Within rev-vdW-DF2, cyclic CCHCH(O)CHCHCH adsorbed on the Mo(321) surface is found to have a minimum adsorbate–surface O–Mo distance of 2.05 Å, a minimum adsorbate–surface C–Mo distance of 2.17 Å, a minimum adsorbate–surface H–Mo distance of 2.00 Å, an O–C bond length in the adsorbate of 1.51 Å, a maximum C–C bond distance in the adsorbate of 1.55 Å and a C–H bond length in the adsorbate of 1.16 Å.
Within transition-state theory on optB88-vdW//r2SCAN+rVV10, the reaction O-H* + Ru(tmm)(CO)3 → O-Ru(CO)3(tmm·H)* (Ru(tmm)(CO)3 = tricarbonyl(trimethylenemethane)ruthenium) at a full inhibitor layer of acetylacetone (enol) (bound by Hacac + OH* → C5H7O2* + H2O; 3.3 per nm²), less one molecule per cell, on amorphous HfO2 with 6.7 OH per nm² (1.19 nm² cell, gas at 10 Pa) (remark: not checked against measurements; a higher saddle may lie on the way; an unconfirmed saddle; one patch of a glass that a learned potential made; the product can fall back, so it assumes a further step that takes 1 s; with estimated vibrations) is found to have a base-10 logarithm of the per-site net rate in s⁻¹ at 150 °C, assuming no competing reactions of -23.5, a base-10 logarithm of the per-site net rate in s⁻¹ at 250 °C, assuming no competing reactions of -21.8 and a base-10 logarithm of the per-site net rate in s⁻¹ at 350 °C, assuming no competing reactions of -20.6.
Within r2SCAN, zirconium boride (ZrB<sub>2</sub>) (P6/mmm) (AlB<sub>2</sub>-type crystal, [2-1-10] shear loading on (0001), cell otherwise free to relax) (remark: this method missed its lab check; in r2SCAN an instability sets in before the peak) is found to have a theoretical strength in shear τ<sub>th</sub> (first local maximum of the Cauchy stress) of 42.6 GPa and a normalized ideal shear strength τ<sub>max</sub>/G of 0.166.
The etch step (*N)2(*NH)SiF + HF(g) + NH3(g) → (*N)(*NH)SiF2 + *NH + NH3(g) (HF breaking the Si-N back bond (to *N), with NH3 as the proton's relay) on β-Si<sub>3</sub>N<sub>4</sub>(0001) surface with 6.0 OH groups and 6.0 NH groups per nm² (cell area 1.50 nm²) was studied in transition-state theory on RPBE//r2SCAN+rVV10 (remark: r2SCAN+rVV10 missed its lab check on barriers; the products lie above the transition state; the surface is metastable, as it has a lower form), where its log₁₀[k(25 °C)/s⁻¹] for reaction from the adsorbed complex equals -9.7, its log₁₀[k(250 °C)/s⁻¹] for reaction from the adsorbed complex equals -0.2 and its log₁₀[k(600 °C)/s⁻¹] for reaction from the adsorbed complex equals 4.9.
Within r2SCAN+rVV10, a supported Al_2 cluster on a single layer of WSe<sub>2</sub> (most stable structure located, not reacted with the substrate) (remark: this method missed its lab check; the program warned about an electronic state) is found to have an energy released per atom when isolated adatoms aggregate into the cluster (positive if exothermic) of 0.41 eV and an energy to remove one atom from the cluster as an isolated adatom of 0.82 eV.
Within B3LYP-D4/C-PCM, the intermediate in the aqueous cleavage of the Al-F bond of AlF2(H2O)3-F by F⁻ (3 further explicit waters, etchant at 1 mol/L, a path on which the metal first binds the new group; at this point: with the bond whole and a new group other than water on the metal) is found to have an Al–F distance to the leaving group of 1.742 Å.
solid C2H4Cl6Si2 (SMILES Cl[Si](Cl)(Cl)CC[Si](Cl)(Cl)Cl) (molecular crystal in the P21/c structure, primitive cell of 2 formula units) was studied in rev-vdW-DF2 (remark: this method missed its lab check on differences between like compounds; this functional's sublimation energies depend on the pseudopotentials), where its sublimation energy at 0 K without ZPE equals 89.4 kJ mol⁻¹, its Δ<sub>sub</sub>H at 298 K equals 84.9 kJ mol⁻¹, its E<sub>coh</sub> (relative to isolated molecules at the in-crystal geometry) equals 90.4 kJ mol⁻¹ and its molecular relaxation energy (gas-phase minimum minus isolated molecule at its crystal geometry) equals -1.0 kJ mol⁻¹.
W single atom on pristine 2D hexagonal bilayer SiO<sub>2</sub>, free-standing was studied in RPBE on r2SCAN+rVV10 geometries (remark: the same calculation in r2SCAN+rVV10 missed its lab check; a lower site may be missing), where its binding energy at the most stable site, relative to the free atom (positive = bound) equals 0.67 eV.
NiCp(NO) adsorbed on Ni(111) was studied in r2SCAN+rVV10//rev-vdW-DF2 (remark: the same calculation in rev-vdW-DF2 missed its lab check on binding energies), where its Gibbs adsorption energy within the harmonic approximation at 200 °C and 10 Pa equals -1.26 eV, its Gibbs adsorption energy within the harmonic approximation at 300 °C and 10 Pa equals -0.99 eV and its Gibbs adsorption energy within the harmonic approximation at 400 °C and 10 Pa equals -0.73 eV.
Within HSE06 ΔSCF, a Si atom (bonded to 4 C at 1.80 to 1.92 Å; 1.8 Å from the defect's centre; 1.3 Å into the 4H-SiC from the interface at the C face (000-1) of 4H-SiC) at a C dangling bond (backed by three Si) (charge -1; 0.7 Å into the 4H-SiC from the interface at the C face (000-1) of 4H-SiC) in a stack of SiO<sub>2</sub>/4H-SiC (polar faces, model 3) (remark: atoms' shifts narrowly missed their lab check; one small model of the interface; the frozen core made Si's shifts 12% too large in test molecules) is found to have a Si 2p core-level shift (CLS) referenced to the same atom in the defect-free cell of -1.01 eV.
gaseous Ag(CO)⁻ (in loosely held pieces, anion of: carbonylsilver) was studied in ωB97M-V//ωB97X-D3(BJ), where its ground-state spin multiplicity (2S + 1) equals 1.
Si at an interstitial site in cubic yttrium(III) oxide was studied in HSE06 (remark: a lower state may be missing; the host's gap may be too narrow; this method missed its lab check), where its (+4/+2) charge transition level above the VBM equals 3.57 eV, its (+4/+2) charge transition level below the CBM equals 2.09 eV, its (+2/0) charge transition level above the VBM equals 4.21 eV, its (+2/0) charge transition level below the CBM equals 1.44 eV, its (0/-2) charge transition level above the VBM equals 4.87 eV and its (0/-2) charge transition level below the CBM equals 0.78 eV.
Within r2SCAN, H migration by the interstitial mechanism in rhombohedral LaAlO3 (R-3c) (path: the lowest for long-range travel, charge +1) (remark: an unconfirmed saddle; not checked against measurements) is found to have a barrier height for migration of 0.22 eV.
An O atom (bonded to 3 In and 1 Zn; 2.70 Å from the defect) at an O vacancy holding one H (charge -1; as H on metal; the missing O was bonded to 1 In and 3 Zn; nearest metals In at 1.4 Å, Zn at 2.2 Å, Zn at 2.4 Å, Zn at 3.0 Å and In at 3.2 Å) in amorphous form of InGaZnO<sub>4</sub> was studied in HSE06 on r2SCAN geometries (remark: such values missed their lab check; a learned potential made the glass; metals trap two of the electrons, and in HSE06 such forms are almost never as stable as charge +1; includes a lasting rearrangement of the glass), where its nuclear quadrupole coupling constant C_Q of ¹⁷O equals 2.90 MHz.
The reaction O-H* + SiH2(NEt2)2 → O-SiH2(NEt2)* + HNEt2 (first ligand exchange) on Si(100)-(2×1):OH,H with one OH and one H per dimer and the OH groups aligned along one side of the row (1.18 nm² supercell) was studied in rev-vdW-DF2//r2SCAN+rVV10 (remark: not checked against measurements), where its energy of adsorption before reaction, with negative values for bound states equals -0.81 eV, its ΔE<sub>rxn</sub> from the separated reactants to the separated products equals -0.82 eV, its reaction energy ΔE, separated reactants → separated products, at the most favorable site found equals -1.03 eV, its reaction energy ΔE, separated reactants → adsorbed products (before desorption) equals -1.28 eV and its E<sub>des</sub> of the gaseous product equals 0.46 eV.
Within ωB97X-D3(BJ), gaseous CuHF⁺ (singlet, rearranged, cation of: fluorohydridocopper) is found to have a zero point energy (ZPE) of 0.287 eV.
Within r2SCAN+rVV10//rev-vdW-DF2, the reaction CH<sub>3</sub>CH<sub>2</sub>CH<sub>2</sub>* → CH<sub>3</sub>CH<sub>2</sub>CH* + H* on Ru/Si-terminated CsCl-type RuSi(110) (remark: not checked against measurements) is found to have an energy of reaction with all species adsorbed separately of 0.36 eV.
Within PBE0-D3(BJ)//ωB97X-D3(BJ), homolytic cleavage of the Ta–O bond in gaseous TaO (remark: not checked against measurements; includes a large, rough spin-orbit shift; an atom's spin-orbit lowering may be too small) is found to have a BDE at 0 K of 7.76 eV.
Al3Sc (Pm-3m) (L12 structure, in tension along [110], other stresses relaxed) was studied in RPBE (remark: the same calculation in r2SCAN missed its lab check), where its theoretical tensile strength, taken at the first true-stress peak equals 9.07 GPa.
an anatase cell of 8 TiO<sub>2</sub> units in which bismuth replaces 1 of the titanium atoms and fluorine replaces 1 of the oxygen atoms (most stable of the configurations tested, unstressed P1 structure, axes as in ideal anatase with a ≤ b, single-domain constant-strain values at 0 K) was studied in PBEsol (remark: the same calculation in r2SCAN+rVV10 missed its lab check; functionals give different space groups; the cell is polar, so this may be a frozen ferroelectric's response), where its directionally averaged static relative permittivity ε<sub>r</sub> equals 64.3, its static κ along the a axis equals 43.8, its static κ along the b axis equals 119 and its c-axis static κ equals 30.6.
Within ωB97M-V//ωB97X-D3(BJ), the gas-phase dissociation FeF2(CO)4⁺ → FeF2(CO)3 + CO⁺ (remark: not checked against measurements; a ground state's spin is unsure) is found to have a D(0 K) of 5.70 eV.
Within HSE06 + transition-state theory with a kT/h prefactor, oxygen vacancy near the a-HfO<sub>2</sub>/a-Al<sub>2</sub>O<sub>3</sub> interface (5.5 Å into the amorphous HfO2 from interface 1, total charge +1, reaction: H in the O vacancy → the vacancy + H on a nearby anion) (remark: one path at one site in one model; not checked against measurements) is found to have an order of magnitude, log10(k/s⁻¹), of the forward rate with zero-point vibrational energy correction at 125 °C of -25.4, an order of magnitude, log10(k/s⁻¹), of the forward rate with zero-point vibrational energy correction at 400 °C of -9.5, a log10 of the ZPE-corrected reverse rate constant in s⁻¹ at 125 °C of 1.7 and a log10 of the ZPE-corrected reverse rate constant in s⁻¹ at 400 °C of 6.5.
Within TASK on r2SCAN geometries, P42/mnm SnO<sub>2</sub> containing 8.6×10²⁰ Si atoms/cm³ in place of 3.12% of the Sn atoms (regularly spaced neutral dopants, constrained to the pristine r2SCAN cell, no SO coupling) (remark: not checked against measurements) is found to have a valence band edge shift due to doping (lowest split component) of -0.185 eV, a VBM spectral weight (lowest split component) of 18 %, a doping-induced shift of the second-lowest VBM-derived level of 0.135 eV and a spectral weight of the second-lowest sublevel of the split valence band edge of 80 %.
An O atom (bonded to 1 In and 2 Ga at 1.84 to 2.27 Å) in amorphous oxide with a metal composition of In:Ga:Zn = 1:2:1 (non-defective cell, melt-quench realization 3) was studied in LAK on r2SCAN geometries (remark: such values missed their lab check; a learned potential made the glass), where its nuclear quadrupole coupling constant C_Q of ¹⁷O equals 4.06 MHz.